Computed values

## Cd3HgZn4Se8 (R3m)
HSE results
computed E$_g$: 1.3 eV